Simulation summary

* gaseous CoCp(CO)(SMe2), name: carbonyl(cyclopentadienyl)(dimethyl sulfide)cobalt: B2GP-PLYP-D3(BJ)//ωB97X-D3(BJ) (remark: not checked against measurements; the double hybrid and the other functionals disagree; a ground state's spin is unsure; an electronic state is unsure) vertical ionization energy 7.08 eV
* gaseous Pt(OH)(acac), name: (acetylacetonato)(hydroxo)platinum: PBE0-D3(BJ)//ωB97X-D3(BJ) (remark: not checked against measurements) vertical ionization energy 8.06 eV, adiabatic ionization energy 7.65 eV, vertical electron affinity 0.99 eV, adiabatic electron affinity 1.51 eV, anion vertical detachment energy 2.20 eV
* gaseous MoCp(NO), name: (cyclopentadienyl)(nitrosyl)molybdenum: CCSD(T)//ωB97X-D3(BJ) (remark: not checked against measurements; a ground state's spin is unsure) vertical ionization energy 6.74 eV, adiabatic ionization energy 6.48 eV, vertical electron affinity 1.23 eV, adiabatic electron affinity 1.46 eV
* gaseous BCl2(NiPr2), name: dichloro(diisopropylamino)borane: r2SCAN-D4//ωB97X-D3(BJ) (remark: this method's mean absolute error is over its lab check's limit) vertical ionization energy 8.81 eV
* gaseous ZnCl(O2CH), name: chloro(formato)zinc: r2SCAN-D4//ωB97X-D3(BJ) (remark: not checked against measurements; this method's vertical and adiabatic electronic energies are in an impossible order, so at least one is poor) vertical ionization energy 10.57 eV, adiabatic ionization energy (the cation is rearranged) 10.64 eV
* gaseous Sc(NH2)(NEtMe)2, name: amidobis(ethylmethylamido)scandium: B2GP-PLYP-D3(BJ)//ωB97X-D3(BJ) (remark: not checked against measurements) vertical ionization energy 7.60 eV, adiabatic ionization energy (the cation is rearranged) 6.84 eV, adiabatic electron affinity 0.17 eV, anion vertical detachment energy 0.44 eV
* gaseous GaCl2(NiPr2), name: dichloro(diisopropylamido)gallium: B2GP-PLYP-D3(BJ)//ωB97X-D3(BJ) vertical ionization energy 8.43 eV
* gaseous BMe2(OPh), name: dimethyl(phenoxy)borane: B2GP-PLYP-D3(BJ)//ωB97X-D3(BJ) (remark: not checked against measurements) vertical ionization energy 8.85 eV, adiabatic ionization energy 8.37 eV
* gaseous Pt(C2Me2)(CO)2, name: (2-butyne)dicarbonylplatinum: r2SCAN-D4//ωB97X-D3(BJ) (remark: not checked against measurements) vertical ionization energy 8.21 eV, adiabatic ionization energy 8.02 eV
* gaseous ReO2F3, name: trifluorodioxorhenium: CCSD(T)//ωB97X-D3(BJ) (remark: not checked against measurements) vertical ionization energy 13.68 eV, adiabatic ionization energy 13.04 eV, vertical electron affinity 2.43 eV, adiabatic electron affinity 3.07 eV, anion vertical detachment energy 3.52 eV
* gaseous Ge(hmds)2, name: bis(bis(trimethylsilyl)amido)germanium: r2SCAN-D4//ωB97X-D3(BJ) (remark: not checked against measurements) vertical ionization energy 7.28 eV, adiabatic ionization energy 6.87 eV, vertical electron affinity 0.32 eV, adiabatic electron affinity 0.96 eV, anion vertical detachment energy 1.41 eV
* gaseous TiCl2(OMe)2, name: dichlorodimethoxotitanium: CCSD(T)//ωB97X-D3(BJ) (remark: not checked against measurements) vertical ionization energy 10.80 eV, adiabatic ionization energy 10.12 eV, vertical electron affinity 0.70 eV, adiabatic electron affinity 1.47 eV